Computed values

| formula | symmetry | theory | remark | result |
|---|---|---|---|---|
| Li2Fe2MoO5 | P-1 | r2SCAN+U | - | maximum local moment m_max 3.43 μB; magnetization 0.00 T; min(E_non-FM) − EFM -45 meV per magnetic atom |
| Rb3VCl6 | R-3m, No. 166 | r2SCAN+U | - | cell volume per atom 33 Å³ per atom |
| NpMnB4 | Cmmm | r²SCAN | - | D_calc 9.44 g/cm³; crystal binding energy relative to isolated atoms 5.96 eV/atom |
| Ta3Pb | Pm-3n, No. 223 | r²SCAN | - | cell volume per atom 19 Å³ per atom |
| KSnSbI6 | P312 | HSE06 | - | theoretical bandgap energy 2.6 eV |
| Lu3RhO6 | R-3, No. 148 | r2SCAN+rVV10 | - | D_calc 9.32 g/cm³; energy relative to the most stable decomposition products 26 meV/atom; crystal binding energy relative to isolated atoms 6.84 eV/atom |
| Tl3Mn4F13 | I4/mmm, No. 139 | r²SCAN | - | D_calc 6.45 g/cm³; energy relative to the most stable decomposition products 75 meV/atom; crystal binding energy relative to isolated atoms 4.09 eV/atom |
| Na2CuFeO4 | I-4, No. 82 | r2SCAN+U | - | cell volume per atom 12 Å³ per atom |
| BaCuP | P6_3/mmc, No. 194 | HSE06 | - | formation energy per atom -0.9 eV/atom |
| Ta4V3W6Al3 | Pmm2, No. 25 | r²SCAN | - | formation energy per atom -0.1 eV/atom |
| Na2Fe2O5 | Pbam, No. 55 | r2SCAN+U | - | formation energy per atom -1.5 eV/atom |
| SiH3I | Cmc2_1, No. 36 | r2SCAN+rVV10 | - | net magnetic moment μ 0.0 μB/atom |
| C5H2NBrCl4 | P1, No. 1 | r2SCAN+D4 | - | D_calc 2.04 g/cm³; energy relative to the most stable decomposition products 222 meV/atom |
| K2Pd3S4 | Fmmm, No. 69 | HSE06 | - | theoretical bandgap energy 2.0 eV |
| Li2MnSe2 | Ibam, No. 72 | r2SCAN+rVV10 | - | theoretical minimum direct band gap 2.66 eV |
| Zr2NiAs2 | P63/mmc | PBE | - | cell volume per atom 18 Å³ per atom |
| CePO4 | Cmcm, No. 63 | r2SCAN+U | the magnetic order is undecided | net magnetic moment μ 0.2 μB/atom |
| Ba6Mg7H26 | Immm, No. 71 | r²SCAN | - | D_calc 3.30 g/cm³; energy relative to the most stable decomposition products -1 meV/atom; crystal binding energy relative to isolated atoms 2.67 eV/atom |
| Mn2Os | I4/mmm, No. 139 | r²SCAN | - | theoretical bandgap energy 0.0 eV |
| LiThTl | P6_3/mmc, No. 194 | PBE | - | formation energy per atom -0.1 eV/atom |
| Co2TeO6 | P-31c | r2SCAN+U | - | theoretical minimum direct band gap 0.99 eV |
| Fe2IrTcO8 | P2 | HSE06 | - | net magnetic moment μ 0.0 μB/atom |
| LaPtB | I4_1md, No. 109 | r²SCAN | - | formation energy per atom -0.7 eV/atom |
| CsEuF3 | Pm-3m, No. 221 | r2SCAN+rVV10 | the magnetic order is undecided | maximum local moment m_max 6.70 μB; magnetization 0.76 T; Fermi-level spin polarization magnitude 90 %; min(E_non-FM) − EFM 3 meV per magnetic atom |